First-principles data

According to r2SCAN, Ag2SiS3 (space group P21/c) has an ε(0) of 10.3.